DFT results

Q: What does r2SCAN+rVV10 give for PbYAuO₅ (#90) (no spin)?
A: The enthalpy of formation is -1.74 eV/atom.

Task: estimate the r2SCAN+rVV10 result for La₂MgSnTe₆ (#12).
Answer: crystal density 6.24 g/cm³, decomposition energy (negative if stable) 83 meV per atom, crystal binding energy relative to isolated atoms 4.04 eV/atom and DOS at E_F 0.19 per eV per atom

Q: What does r2SCAN+rVV10 give for (O₂)₂Al₄(F₂)F₁₄ (#2)?
A: The enthalpy of formation is -2.62 eV/atom.

Q: What does r2SCAN meta-GGA give for InWO₃ (#14)?
A: The crystal density is 7.54 g/cm³, the decomposition energy (negative if stable) is 42 meV per atom, the crystal binding energy relative to isolated atoms is 5.62 eV/atom and the DOS at E_F is 0.17 per eV per atom.

Q: What does r2SCAN+rVV10 give for ZnGaSe₂ (#164)?
A: The total magnetic moment per atom is 0.00 Bohr magnetons per atom.

Task: estimate the r2SCAN meta-GGA result for BaB2C2 (I4/mcm).
Answer: average volume per atom 13.3 A^3/atom

Q: What does r2SCAN+U fit to orders, Monte Carlo give for CrV₃O₈ (#2)?
A: The Curie point from a fit to magnetic orderings is 139 K.

Q: What does r2SCAN+rVV10 give for Ge₃As₂Se₃ (#166)?
A: The average volume per atom is 25.6 A^3/atom.